Simulation summary

Within DFT (r2SCAN), a neutral N vacancy (next to 3 Ti and 3 V) in Ti2VCN2 (P3m1) (24-atom cell, from the pure elements) is found to have an E_f of 2.0 eV. A neutral Cᵢ center in Be4 Hf1 Si4 Ti3 (P2/m, #10) (24-atom supercell, elemental reference states) was studied in PW91 (remark: doubtful: it includes the strain energy of another functional's geometry), where its E_f equals 1.7 eV. A neutral Mo(W) center in Mo1 S2 Se2 W1 (P3m1, #156) (24-atom supercell, elemental reference states) was studied in PBE+D3(BJ), where its E_f equals -0.3 eV. Within MACE-MPA-0 (machine-learned potential), a neutral Cuᵢ center in Ga1 In1 O6 Sc2 (P3̄m1, #164) (30-atom supercell, elemental reference states) is found to have an E_f of 1.4 eV.